First-principles data

When Pb_{In} in a sheet of GaInTe2 (substitution level 1/9) is calculated with DFT-LDA (remark: doubtful: it includes the strain energy of another functional's geometry), the substitution energy is 1.2 eV.
We ran GGA-PBEsol on monoclinic ClLaO2Pb (P21/m, #11) (remark: without LO-TO splitting) and found that its highest zone-center phonon is 465 cm-1.
When the (110) face of LiMgPdSn-type CoFeSnTi (4.2 Å slab) is calculated with r²SCAN (remark: doubtful), the density of states within about 0.2 eV of the Fermi level is 0.789 states/eV per atom, the spin polarisation near the Fermi level is -30.41 % and the largest spin moment on one atom is 2.719 μB.
We ran optB88-vdW on orthorhombic Au3Sb2Sn (Fmmm, #69) and found that its volume is 24 Å³/atom.
When the (11-20) face of rhombohedral LaSe5Y4 (R-3m, #166) (8.1 Å slab) is calculated with GGA-PBEsol, the density of states within about 0.2 eV of the Fermi level is 0.617 states/eV per atom.
We ran PET-OMAD-S (machine-learned potential) on monoclinic RuSSb (P21, #4) and found that its bulk modulus is 136 GPa.
When tetragonal As5Cu4U2 (I4/mmm, #139) is calculated with SevenNet-l3i5 (machine-learned potential), the volume is 18 Å³/atom.
When monoclinic Hf2S5SeTi (Cm, #8) is calculated with PET-OMat-S+D3(BJ) (machine-learned potential), the formation energy is -1.5 eV/atom.
We ran GGA-PBEsol on rhombohedral Au2Mg4Sn (R-3m, #166) (remark: without LO-TO splitting) and found that its highest zone-center phonon is 268 cm-1.
When a (001) film of ScHfNi (about 8 Å thick (on the ordered crystal's own axes)) is calculated with HSE, the work function is 3.0 eV.
When V_{Zn} (q = 0) in orthorhombic N2Ti4Zn (Cmcm, #63) (calculated in a cell of 42 atoms) is calculated with r²SCAN, the mean outward shift of the defect site's first shell of neighbours is -0.090 Å and the largest shift of a host atom is 0.142 Å.
When hexagonal Rh3Ru (P63/mmc, #194) is calculated with GGA-PBEsol, the volume is 13 Å³/atom.
When the (001) face of tetragonal vanadium(III) oxyfluoride (P41212, #92) (7.6 Å slab) is calculated with HSE, the largest spin moment on one atom is 1.663 μB.
When a (100)-cut slab of CaY2Zn2 (roughly 12 angstroms thick, using the ordered phase's crystallographic axes, outermost yttrium atoms replaced by erbium) is calculated with GGA-PBEsol, the mean distance to the nearest neighbour is 2.921 Å, the height between the outermost atoms is 10.26 Å and the distance from a replaced site to the nearest atom of the rest of the film is 2.918 Å.
When the (110) face of tetragonal Mo5Ta4Ti (P4/mmm, #123) (4.5 Å slab) is calculated with HISS, the work function is 4.7 eV.
When a (001) film of Y2O3 (about 13 Å thick, with Gd for the outermost Y) is calculated with HISS, the magnetic moment is 0.7 μB/atom.
When GaVO4 (Cmcm) is calculated with HSE, the volume is 12 Å³/atom.
When Ca_{Y} (next to 2 Al and 6 Zn) in orthorhombic AlY4Zn3 (Pmmm, #47) (substitution level 1/16) is calculated with GGA-PBEsol, the density of states within about 0.4 eV of the Fermi level is 0.780 states/eV per atom.
We ran r²SCAN on V_{Al} (q = 0) in trigonal Al2CoF9 (P-3m1, #164) (vs. pure elements, 36 atoms/cell) (remark: doubtful: the reference from which the result counts may be unsound) and found that its formation energy is 16.3 eV.
We ran HSE on the (001) face of monoclinic Cl2HfTe2 (C2/m, #12) (12.9 Å slab) and found that its electron affinity is 4.5 eV.
We ran r2SCAN+D3(BJ) on a 2D sheet of monoclinic tellurium(VI) oxide (C2/m, #12) (2 layers thick) and found that its electron effective mass is 0.45 m_e.
When the (100) face of tetragonal DyGe2Mn2 (I4/mmm, #139) (7.8 Å slab) is calculated with PBEsol+SOC, the density of states within about 0.2 eV of the Fermi level is 1.850 states/eV per atom, the largest spin moment on one atom is 4.488 μB and the largest orbital moment on one atom, in size is 2.790 μB.
When Ga_{Al} in tetragonal Al2Ir3Ta (P4/mmm, #123) (substitution level 1/8) is calculated with r²SCAN, the density of states within about 0.4 eV of the Fermi level is 0.287 states/eV per atom.
When tetragonal La6O2Sn3 (I4/mmm, #139) is calculated with GGA-PBEsol, the formation energy is -1.6 eV/atom.